Calculated properties

| Compound | System | Functional | Remark | net Mo loading per cycle at T = 300 °C [atoms/nm²] | net Mo loading per cycle at T = 400 °C [atoms/nm²] |
|---|---|---|---|---|---|
| Mo-on-Mo(111) thermal ALD (MoO2(acac)2 → B2H6) | doses: 10 Pa for 2 s then 100 Pa for 10 s, with 5 s purges, acac: acetylacetonate | a mean-field microkinetic model on r²SCAN+rVV10//rev-vdW-DF2 (worse than guessing on published processes) | this model missed its lab check; the precursor already loosens a ligand as it lands; the model has no sink for the precursor's carbon, so any that stays limits growth; saturation is unsure, as dense layers rebuild the surface; no growth of Mo, with solid B favoured; that may be false, as this functional puts deposition too far uphill | 0.012 | 0.00 |